DFT results

Calculations on monoclinic PbSbO$_2$I [P2$_1$/m, monoclinic] with DFT-r2SCAN yield a bulk elastic modulus of 26 GPa.
With DFT-PBEsol, we obtain for a film with its surfaces parallel to the (100) planes of CoPt$_2$Ni$_4$ (approximately 8 Å thick, indexed in the unit cell of the ordered structure) a cell length a of 2.614 Å, a length of lattice vector b of 7.574 Å, an average nearest-neighbour interatomic distance of 2.466 Å and a thickness d from the bottommost to the topmost atom of 7.644 Å.